Calculated properties

Compound & System & Functional & Remark & Result \\
\hline
tetragonal SrTiO3 & Ti-site Hg, net spin 0 μB at charge +2 and 1 μB at charge +1 & HSE06 + one-dimensional multiphonon theory & one charge is never the lowest (negative U); depends on the cell's size; may include a distortion of the host itself; other routes probably dominate; such values missed their lab check badly, and real capture can be far faster & direct non-radiative multiphonon capture cross-section for holes at 150 K, defect initially in charge state +1 1.4e-17 cm²; direct non-radiative multiphonon capture cross-section for holes at 450 K, defect initially in charge state +1 8.2e-18 cm²; nonradiative hole capture coefficient at 300 K, direct multiphonon emission, for a centre initially in charge state +1 6.8e-11 cm³/s; E_a of the hole-capture cross-section σ_p(T) around 300 K (initial charge state q = +1) -0.01 eV \\
tetragonal GeO2 & Ge-site Os, net spin 0 μB at charge +2 and 1 μB at charge +1 & HSE06 & such barriers missed their lab check, and real ones can be far lower & classical electron trapping barrier from configuration-coordinate potential energy curves, defect charge +2 before capture 1.54 eV; activation barrier for capture of an electron at charge +2, Marcus model 1.62 eV; classical hole capture barrier at charge +1 from the configuration coordinate diagram 0.00 eV; Marcus barrier for valence-band hole capture by the +1 charge state 0.00 eV \\